DFT results

r²SCAN+rVV10 run on α-cristobalite SiO2(101) with 4.9 single silanols per nm², reaction O-Mn(iPr-amd)* + N2H4 → O-Mn(NHNH2)* + HiPr-amd (co-reactant's ligand exchange; following O-H* + Mn(iPr-amd)2 → O-Mn(iPr-amd)* + HiPr-amd; the grafted Mn is bonded to one O and one OH of the surface; iPr-amd = N,N'-diisopropylacetamidinato), 1.63 nm² cell finished: Bader charge of reacting Mn (TS) = 1.45 e, Bader charge of reacting H (TS) = 0.51 e